DFT results

r2SCAN meta-GGA run on Rh2MgO6 in P-31m, No. 162 finished: average DOS within approximately ±0.2 eV of the Fermi level = 0.875 states/eV per atom, G_H = 67.69 GPa, Young's modulus (Voigt–Reuss–Hill average) = 173.9 GPa, elastic constant C11 = 252.9 GPa, elastic constant C12 = 109.0 GPa, elastic constant C13 = 95.27 GPa
HSE06 hybrid DFT run on Rh5W3 in Amm2, No. 38, at 3 GPa finished: average DOS within approximately ±0.2 eV of the Fermi level = 0.577 states/eV per atom
r2SCAN+rVV10 run on Ta2CN in P3m1 finished: average DOS within approximately ±0.2 eV of the Fermi level = 0.533 states/eV per atom, average Fermi velocity = 3.665 10⁵ m/s
WC run on AgTaHf in P4/nmm, No. 129 finished: average DOS within approximately ±0.2 eV of the Fermi level = 0.853 states/eV per atom
r2SCAN+SOC run on AlTaTiC in P63mc, No. 186 finished: average DOS within approximately ±0.2 eV of the Fermi level = 0.333 states/eV per atom
HSE06 hybrid DFT run on SiSn in P3m1, No. 156, -1.2% biaxial strain parallel to (10-10) finished: average DOS within approximately ±0.2 eV of the Fermi level = 0.117 states/eV per atom
r2SCAN meta-GGA run on GeSi5C2 in R3m, No. 160 finished: average DOS within approximately ±0.2 eV of the Fermi level = 0.131 states/eV per atom
DFT (PBEsol) run on Ba2Cd2As2O in I4/mmm, on the lattice of Ba2Mg2As2O finished: average DOS within approximately ±0.2 eV of the Fermi level = 0.049 states/eV per atom
HSE06 hybrid DFT run on CoLuSi in P4/nmm, No. 129 finished: average DOS within approximately ±0.2 eV of the Fermi level = 0.287 states/eV per atom
rVV10 run on Cu7Sn in Fm-3m finished: average DOS within approximately ±0.2 eV of the Fermi level = 0.297 states/eV per atom
LDA (VWN) run on NiPtS4 in P2/m, No. 10 finished: average DOS within approximately ±0.2 eV of the Fermi level = 0.336 states/eV per atom
M11-L run on Cu2NbTaLa in I-4m2, No. 119, in the LaTaNbIr2 lattice finished: average DOS within approximately ±0.2 eV of the Fermi level = 1.339 states/eV per atom
AM05 run on BaPtAuIn in R3m finished: average DOS within approximately ±0.2 eV of the Fermi level = 0.483 states/eV per atom, average Fermi velocity = 6.333 10⁵ m/s
MS0 run on SnBeGe2P4 in I-4, No. 82 finished: average DOS within approximately ±0.2 eV of the Fermi level = 0.469 states/eV per atom
HISS+SOC run on Al2W3 in P4/mbm, No. 127, in the Ta3Al2 lattice finished: average DOS within approximately ±0.2 eV of the Fermi level = 0.563 states/eV per atom
HSE06 hybrid DFT run on B11 TiAu in P4/nmm, +1.6% uniaxial strain along [001] finished: average DOS within approximately ±0.2 eV of the Fermi level = 0.391 states/eV per atom, average Fermi velocity = 5.702 10⁵ m/s, E_strain = 1.557 meV per atom, tension-positive uniaxial stress = 1.703 GPa